O6Pb2TiZr (Amm2) was studied in DFT-LDA, where its hole effective mass (harmonic mean over directions) equals 0.562 m_e.
Within RPBE, ordered Mg0.5Cd0.5S (R3m) (under biaxial strain of +2% in the (0001) plane, other dimensions fixed) is found to have a hole effective mass (harmonic mean over directions) of 0.502 m_e, a strain-induced change in total energy of 6.984 meV per atom and an average in-plane stress (σ_xx + σ_yy)/2 (tensile > 0) of 2.115 GPa.
F6Mg2Sr (P-3m1) was studied in revPBE+D3(BJ), where its hole effective mass (harmonic mean over directions) equals 3.211 m_e.
Within GGA-PBEsol, Al6GaInN8 (C2/m) (remark: doubtful) is found to have a hole effective mass (harmonic mean over directions) of 0.514 m_e.
Within GFN1-xTB (tight binding), GeSi4 (C2/m) (+3% uniaxial strain along [010], other dimensions held) is found to have a hole effective mass (harmonic mean over directions) of 0.277 m_e, a strain-induced change in total energy of 8.655 meV per atom and a tension-positive uniaxial stress of 3.962 GPa.
GeO3Zn (Ibam) was studied in GGA-PBE (remark: doubtful), where its hole effective mass (harmonic mean over directions) equals 2.020 m_e.
Within optB88-vdW, MoS2Se2W (P-6m2) is found to have a hole effective mass (harmonic mean over directions) of 0.758 m_e.
Within revPBE, BaCaO6SnTi (I-4) (lattice parameters set to SrCaTiSnO6 values) (remark: doubtful) is found to have a hole effective mass (harmonic mean over directions) of 1.500 m_e.
BaO9Sn3Sr2 (P4/mmm) (biaxially strained by -1.5% in the (001) plane) was studied in GGA-PBE, where its hole effective mass (harmonic mean over directions) equals 1.465 m_e.
Measurements on MnTe (hexagonal, P63/mmc) find a hole mass of 0.35 m_e (single crystal, 2.5e+17 carriers per cm³, 100 K, p-type, from thermopower and resistivity). Within GGA-PBEsol, MnTe (Cmc21) (+1.5% uniaxial strain along [010], other dimensions held) (remark: doubtful) is found to have a hole effective mass (harmonic mean over directions) of 1.433 m_e.
Within DFT-LDA, Al2GaInO6 (R3) (remark: doubtful) is found to have a hole effective mass (harmonic mean over directions) of 2.027 m_e.
theta-Al2O3 (under biaxial strain of +2% in the (001) plane, other dimensions fixed) was studied in revPBE+D3(BJ), where its hole effective mass (harmonic mean over directions) equals 4.119 m_e, its strain-induced change in total energy equals 10.28 meV per atom and its average in-plane stress (σ_xx + σ_yy)/2 (tensile > 0) equals 8.518 GPa.
Mg3S3SeZn (Pmm2) (under biaxial strain of -3% in the (001) plane, other dimensions fixed) was studied in GGA-PBE (remark: doubtful), where its hole effective mass (harmonic mean over directions) equals 0.863 m_e.
AlB2GaN4 (Cm) (biaxially strained by -1% in the (100) plane) was studied in GGA-PBEsol, where its hole effective mass (harmonic mean over directions) equals 0.762 m_e, its strain-induced change in total energy equals 3.248 meV per atom and its average in-plane stress (σ_xx + σ_yy)/2 (tensile > 0) equals -6.145 GPa.
C2N2S2Sr (C2/c) was studied in GLLB-SC (remark: doubtful), where its hole effective mass (harmonic mean over directions) equals 1.734 m_e.
Within GGA-PBEsol, Al3As2BP2 (Pmm2) is found to have a hole effective mass (harmonic mean over directions) of 0.285 m_e.
Cd5S3Se2 (R3m) (at 8 GPa) was studied in GGA-PBEsol, where its hole effective mass (harmonic mean over directions) equals 0.236 m_e.
Within TPSS, cubic perovskite BaO3Ti (uniaxial strain ∥ [110]: -1.2%) (remark: doubtful) is found to have a hole effective mass (harmonic mean over directions) of 1.150 m_e.
GeO2 (Pccn) (biaxially strained by +4.5% in the (001) plane) was studied in GGA-PBE, where its hole effective mass (harmonic mean over directions) equals 2.549 m_e, its strain-induced change in total energy equals 22.87 meV per atom and its average in-plane stress (σ_xx + σ_yy)/2 (tensile > 0) equals 5.369 GPa.
Ga4AlAs5 (I-4) (-1.6% biaxial strain in the (001) plane) was studied in GGA-PBEsol, where its hole effective mass (harmonic mean over directions) equals 0.110 m_e, its strain-induced change in total energy equals 4.281 meV per atom and its average in-plane stress (σ_xx + σ_yy)/2 (tensile > 0) equals -1.888 GPa.
Within revTPSS, tetragonal O3PbTi (biaxially strained by +1.5% in the (001) plane) is found to have a hole effective mass (harmonic mean over directions) of 0.472 m_e.
Within GGA-PBEsol, ordered GaP0.5As0.5 (Cmm2) (uniaxial strain ∥ [100]: -1%) is found to have a hole effective mass (harmonic mean over directions) of 0.148 m_e, a strain-induced change in total energy of 0.924 meV per atom and a tension-positive uniaxial stress of -1.284 GPa.
Ba4O15PbSn5 (P4/mmm) (strained +6.75% in shear between [100] and [001]) was studied in LAK (remark: doubtful), where its hole effective mass (harmonic mean over directions) equals 1.104 m_e.
Within GGA-PBEsol, Ge2N4Si (Cc) (strained +1.12% in shear between [010] and [001]) (remark: doubtful) is found to have a hole effective mass (harmonic mean over directions) of 1.390 m_e.
BH8NaO7 (P-1) was studied in PBE+D3(BJ) (remark: doubtful), where its hole effective mass (harmonic mean over directions) equals 9.335 m_e.
Within r²SCAN, CuAlTi2O6 (R3) (-2.25% biaxial strain in the (0001) plane) (remark: doubtful) is found to have a hole effective mass (harmonic mean over directions) of 4.002 m_e.
Within DFT-LDA, O9Si3Y2 (P6_3/mcm) (remark: doubtful) is found to have a hole effective mass (harmonic mean over directions) of 3.382 m_e.
Cd2F6Hg (P-3m1) was studied in GGA-PBEsol (remark: doubtful), where its hole effective mass (harmonic mean over directions) equals 2.779 m_e.
Within WC, Al2InO6Sc (R3) (uniaxial strain ∥ [0001]: -1.5%) (remark: doubtful) is found to have a hole effective mass (harmonic mean over directions) of 1.032 m_e.
HfZr3S8 (Pmm2) was studied in GGA-PBE (remark: doubtful), where its hole effective mass (harmonic mean over directions) equals 0.367 m_e.
Within GGA-PBEsol, KCaBi (P4/nmm) is found to have a hole effective mass (harmonic mean over directions) of 2.018 m_e.
InBGaAl2N5 (R3m) was studied in r²SCAN, where its hole effective mass (harmonic mean over directions) equals 0.696 m_e.